Compound & Symmetry & Case & Functional & Result \\
\hline
Ba2PdSe & R-3m, rhombohedral & (11-20) face, d_slab = 4.6 Å & mBEEF & valence band maximum below the vacuum level 3.58 eV \\
BCaRu2Sn2 & P4/mmm, tetragonal & - & DFT-PBEsol & average volume per atom 18.1 A^3/atom \\
CuGe4La2Pt & Amm2, orthorhombic & (010) face, d_slab = 10.9 Å & DFT-PBEsol & WF 3.85 eV \\
Ag12CdMg10Pb & C2/m, monoclinic & - & DFT-r2SCAN & calculated band gap Eg 0.00 eV \\